A vacancy–Sr defect pair (V_O–Sr_Zr) in monoclinic zirconium(IV) oxide (space group P2₁/c) (charge +1, spin 1/2, on the O site with 3 Zr at a mean 2.09 Å, about C1 symmetry, nucleus: O with 3 Zr at 2.04 to 2.11 Å, 2.7 Å from the atom with the most spin) was studied in HSE06 hybrid DFT (remark: this charge is never the stable one), where its isotropic part of the ¹⁷O hyperfine tensor equals -4.19 MHz, its uniaxial hyperfine constant b of the oxygen-17 nucleus (A∥ = a + 2b) equals -3.68 MHz, its electric quadrupole interaction constant eQV_zz/h of O-17 equals -0.79 MHz, its η_Q equals 0.86, its spin density integrated over the atom's Voronoi cell equals 0.019 electrons and its site-projected net spin of s character (PAW sphere) equals 0.001 electrons.
F on O's site next to La on Al's site in α-Al2O3 (space group R-3c) (charge 0, spin 1/2, about C1 symmetry, nucleus: O with 4 Al at 1.86 to 2.07 Å, 2.03 Å from the atom with the most spin) was studied in PBEsol on HSE06 geometries (remark: this charge is never the stable one), where its isotropic part of the ¹⁷O hyperfine tensor equals -105 MHz, its uniaxial hyperfine constant b of the oxygen-17 nucleus (A∥ = a + 2b) equals -7.10 MHz, its electric quadrupole interaction constant eQV_zz/h of O-17 equals 2.56 MHz and its spin density integrated over the atom's Voronoi cell equals 0.071 electrons.
A Ta–Si defect pair (Ta_Hf–Si_Hf) in polar orthorhombic hafnium(IV) oxide (space group Pca2₁) (charge -2, spin 1/2, about C1 symmetry, nucleus: O with 1 Ta at 1.99 Å and 2 Hf at 2.05 to 2.15 Å, 1.99 Å from the atom with the most spin) was studied in HSE06 hybrid DFT (remark: the electron may be partly the host's own), where its isotropic part of the ¹⁷O hyperfine tensor equals 3.00 MHz, its uniaxial hyperfine constant b of the oxygen-17 nucleus (A∥ = a + 2b) equals -2.76 MHz, its electric quadrupole interaction constant eQV_zz/h of O-17 equals 1.84 MHz, its η_Q equals 0.74 and its spin density integrated over the atom's Voronoi cell equals 0.027 electrons.
Cr on the Hf site (Cr_Hf) in hafnium zirconate (space group Pc) (polar orthorhombic phase, Hf and Zr in alternate (001) planes, charge -1, spin 3/2, about C1 symmetry, nucleus: O with 2 Zr at 2.08 to 2.21 Å, 1 Cr at 2.21 Å and 1 Hf at 2.24 Å, 2.21 Å from the atom with the most spin) was studied in r2SCAN on HSE06 geometries (remark: in a test radical the isotropic part was over 25% off the all-electron value), where its isotropic part of the ¹⁷O hyperfine tensor equals -3.84 MHz and its uniaxial hyperfine constant b of the oxygen-17 nucleus (A∥ = a + 2b) equals -0.84 MHz.